Computed values

At the r2SCAN+rVV10+SOC level, the Au2ZnAl2 (1 0 0) surface in #59 (10.7 Å thick layer) shows a DOS near E_F (about ±0.2 eV) of 0.292 states/eV per atom.

At the DFT-r2SCAN level, the CaCu2Al2 (1 0 0) surface in #139 (6.2 Å thick layer) (remark: doubtful) shows a DOS near E_F (about ±0.2 eV) of 0.499 states/eV per atom.

According to BLYP, the (100) surface of Sr2Cu3O5 in Cmmm (3.9 Å film) has a DOS near E_F (about ±0.2 eV) of 0.611 states/eV per atom.

At the HSEsol level, the Y3PdAl3Si2 (10-10) surface in #189 (5.9 Å thick layer) shows a DOS near E_F (about ±0.2 eV) of 0.281 states/eV per atom.

According to DFT-PBEsol, the TiNi8 (1 0 1) surface in #139 (12.7 Å thick layer) has a DOS near E_F (about ±0.2 eV) of 1.341 states/eV per atom, a degree of spin polarisation around E_F of -52.41 % and a largest local magnetic moment (spin contribution) of 0.430 μ_B.

According to HISS, RuRh in #164 has a DOS near E_F (about ±0.2 eV) of 0.772 states/eV per atom and an average electron speed at the Fermi level of 6.059 10⁵ m/s.

At the DFT-PBEsol level, Cu8Al in #139 shows a DOS near E_F (about ±0.2 eV) of 0.328 states/eV per atom, a Voigt–Reuss–Hill shear modulus of 56.36 GPa, a Young's modulus (Voigt–Reuss–Hill average) of 151.4 GPa, an elastic tensor component C11 of 264.8 GPa, an elastic tensor component C12 of 78.83 GPa and an elastic tensor component C13 of 141.0 GPa.

According to r2SCAN+rVV10, the Ti3Ga2N (0 0 1) surface in #213 (6.8 Å thick layer) has a DOS near E_F (about ±0.2 eV) of 0.659 states/eV per atom.

According to DFT-HSE06, the Sc4Ge2O (1 0 0) surface in #139 (6.2 Å thick layer) has a DOS near E_F (about ±0.2 eV) of 0.552 states/eV per atom.

At the DFT (LDA) level, a film with its surfaces parallel to the (10-10) planes of TiCr2 (≈8 Å thick, Cr → Mo substitution at the outermost Cr sites) shows a DOS near E_F (about ±0.2 eV) of 1.036 states/eV per atom.

At the DFT-HSE06 level, Zr4Co in #72 shows a DOS near E_F (about ±0.2 eV) of 0.759 states/eV per atom.

According to DFT (LDA), the TaTcIrAl (1 1 0) surface in #216 (6.5 Å thick layer) has a DOS near E_F (about ±0.2 eV) of 0.820 states/eV per atom.